Compound, Symmetry, System, Functional, Remark, Result
ordered NiGe0.125Si0.875, Cm, -0.8% (001) biaxial strain, BLYP, -, D(E) averaged from about 0.4 eV below to about 0.4 eV above EF 0.279 states/eV per atom
W2MoO9, P4/mmm, -, WC, -, D(E) averaged from about 0.4 eV below to about 0.4 eV above EF 0.274 states/eV per atom
Sn2Si5C2Ge5, R3m, +2% uniaxial strain along [0001], DFT-r2SCAN, -, D(E) averaged from about 0.4 eV below to about 0.4 eV above EF 0.105 states/eV per atom
MoSiC2, P3m1, "P3m1 ordering, 12% unlike pairs", DFT-PBEsol, -, D(E) averaged from about 0.4 eV below to about 0.4 eV above EF 0.406 states/eV per atom
Pt2CoPdSi8, R-3m, -, DFT (LDA), -, D(E) averaged from about 0.4 eV below to about 0.4 eV above EF 0.226 states/eV per atom
LaFe3Si2, P6/mmm, spins antiparallel between neighbouring (0001) planes, DFT-PBE, -, D(E) averaged from about 0.4 eV below to about 0.4 eV above EF 0.930 states/eV per atom; maximum local spin moment 1.583 Bohr magnetons; total energy with respect to the ferromagnetically initialised solution -20.36 meV per Fe atom
ordered NiGe0.625Si0.375, Pm, "[100], [010] shear strain component = +1.5%", DFT-r2SCAN, -, D(E) averaged from about 0.4 eV below to about 0.4 eV above EF 0.291 states/eV per atom
Hf4CN3, C2/m, "C2/m ordering, 42% unlike pairs", SCAN, -, D(E) averaged from about 0.4 eV below to about 0.4 eV above EF 0.244 states/eV per atom
MoSn3S8, R-3m, -, DFT-PBE, -, D(E) averaged from about 0.4 eV below to about 0.4 eV above EF 0.476 states/eV per atom
MoAl2, I41/amd, -, PW91, "doubtful: the average over energy may be far from the value at the Fermi level itself, and can even change the other way", D(E) averaged from about 0.4 eV below to about 0.4 eV above EF 0.787 states/eV per atom
MnHfSi, Cmcm, -, DFT-PBE, -, D(E) averaged from about 0.4 eV below to about 0.4 eV above EF 0.653 states/eV per atom; spin polarization ratio near the Fermi energy -4.83 %; maximum local spin moment 1.380 Bohr magnetons
B2 MnPd, -, -, DFT-r2SCAN, doubtful, D(E) averaged from about 0.4 eV below to about 0.4 eV above EF 0.481 states/eV per atom
CuGe2Pb3O6, P4mm, -, rev-vdW-DF2, doubtful, D(E) averaged from about 0.4 eV below to about 0.4 eV above EF 0.129 states/eV per atom; spin polarization ratio near the Fermi energy -3.24 %
güggenite (MgCu2O3), -, -, DFT-PBE, -, D(E) averaged from about 0.4 eV below to about 0.4 eV above EF 0.357 states/eV per atom
Ta2NbCo9, P-3m1, pressurized to 5 GPa, DFT-r2SCAN, -, D(E) averaged from about 0.4 eV below to about 0.4 eV above EF 0.815 states/eV per atom
Ru3PtNi3Ge4, P3m1, -1.5% (0001) biaxial strain, RPBE, -, D(E) averaged from about 0.4 eV below to about 0.4 eV above EF 0.708 states/eV per atom